{"compound": "reaction of [Co(H₂O)₆]²⁺ with C₃H₅O₃⁻ in water to give [Co(C₃H₅O₃)(H₂O)₅]⁺ and H₂O", "system": "ligand, in any protonation state: L-lactate", "method": "PBE0-D3(BJ)/SMD//B3LYP-D4 with no outer waters", "remark": "the same calculation in ωB97M-V/SMD missed its lab check; the method's mean absolute error on like measurements is 8.8 log units", "log10 of the binding constant at 25 °C": 5.8}
{"compound": "displacement of H₂O from neutral [GeF₄(H₂O)₂] by F⁻ in water to give the [GeF₅(H₂O)]⁻ anion", "method": "PBE0-D3(BJ)/SMD//B3LYP-D4 with 12 explicit outer waters", "remark": "the same calculation in ωB97M-V/SMD missed its lab check; the method's mean absolute error on like measurements is 2.2 log units", "log10 of the binding constant at 25 °C": 1.8}
{"compound": "the aqueous equilibrium [Ga(H2O)6]³⁺ + CH4N2O ⇌ [Ga(CH4N2O)(H2O)5]³⁺ + H2O", "system": "ligand, in any protonation state: urea", "method": "DLPNO-CCSD(T)/CBS//B3LYP-D4 plus ωB97M-V/SMD solvation with no outer waters", "remark": "the same calculation in ωB97M-V/SMD missed its lab check; the method's mean absolute error on like measurements is 9.5 log units", "log10 of the binding constant at 25 °C": 2.8}
{"compound": "the aqueous equilibrium [Ru(NH3)3(H2O)3]²⁺ + NH3 ⇌ [Ru(NH3)4(H2O)2]²⁺ + H2O", "method": "PBE0-D3(BJ)/SMD//B3LYP-D4 with 12 explicit outer waters", "remark": "the same calculation in ωB97M-V/SMD missed its lab check; the method's mean absolute error on like measurements is 2.2 log units", "log10 of the binding constant at 25 °C": 5.0}